Computed values

| formula | space group | case | functional | remark | theoretical direct gap E_g,dir [eV] |
|---|---|---|---|---|---|
| Hg₆SeTe₅ | P3m1, #156 | - | r2SCAN0 | - | 0.581 |
| Sn₂Ge₄SeTe₅ | P3m1, #156 | - | HISS | - | 1.032 |
| Ga₂AlSb₃ | P6₃mc, #186 | - | B3PW91 | - | 1.252 |
| NaAlSe2 | I-42d | - | HISS | - | 4.140 |
| cubic VFeSb | - | +1.5% uniaxial strain along [001], other dimensions held | PBEsol0 | - | 2.742 |
| K₂Li₂ZrTe₄ | C222, #21 | - | DD-RSH-CAM | - | 2.842 |
| YSO | Cmce, #64 | - | DFT (PBEsol) | - | 1.938 |
| 3R-silver aluminum oxide | - | +1.6% biaxial strain in the (10-10) plane | HSE06 hybrid DFT | doubtful: the k-points may have missed a band edge, or a crossing of bands | 4.241 |